Simulation summary

## In2PtHf6 (space group P-62m)
DFT-r2SCAN results
absorption of a small sphere in water (400 to 700 nm): 15 μm²/μm³
absorption of a small sphere in water (700 to 1350 nm): 5.8 μm²/μm³

## Pb3Yb5 (space group P6_3/mcm)
DFT-r2SCAN results
absorption of a small sphere in water (400 to 700 nm): 17 μm²/μm³
absorption of a small sphere in water (700 to 1350 nm): 5.2 μm²/μm³

## Sn4Co2Mg (space group R-3m)
DFT-r2SCAN results
absorption of a small sphere in water (400 to 700 nm): 15 μm²/μm³
absorption of a small sphere in water (700 to 1350 nm): 6.8 μm²/μm³

## Sn2PtY (space group Cmcm)
DFT-r2SCAN results
absorption of a small sphere in water (400 to 700 nm): 15 μm²/μm³
absorption of a small sphere in water (700 to 1350 nm): 6.0 μm²/μm³

## Hf3TaB4 (space group Pm)
DFT-r2SCAN results
absorption of a small sphere in water (400 to 700 nm): 12 μm²/μm³
absorption of a small sphere in water (700 to 1350 nm): 7.0 μm²/μm³

## Rh3La2 (space group Cmce)
DFT-r2SCAN results
absorption of a small sphere in water (400 to 700 nm): 11 μm²/μm³
absorption of a small sphere in water (700 to 1350 nm): 3.8 μm²/μm³

## La12Ni6Al (space group Im-3)
DFT-r2SCAN results
absorption of a small sphere in water (400 to 700 nm): 18 μm²/μm³
absorption of a small sphere in water (700 to 1350 nm): 4.4 μm²/μm³

## hexagonal rhenium diboride (space group P6_3/mmc)
DFT-r2SCAN results
absorption of a small sphere in water (400 to 700 nm): 7.8 μm²/μm³
absorption of a small sphere in water (700 to 1350 nm): 10 μm²/μm³